Calculated properties

PBE predicts that ReO3-type tungstic oxide has a theoretical VBM–CBM gap of 0.7 eV. Experimentally, WO3 (P21/c) has a band gap of 2.7 eV.